Simulation summary

With GGA-PBEsol, we obtain for CdCuSe₂ (space group R3m) an average volume per atom of 24 Å³ per atom.